First-principles data

We ran r²SCAN on a Re-on-Ga substitution in CuAu-ordered GaAlAs2 (space group P-4m2) (chemically ordered alloy) and found that its distance between Re and its nearest neighbor As in the -1 charge state is 2.41 Å and its Re displacement from the ideal lattice site, charge state -1 is 0.04 Å.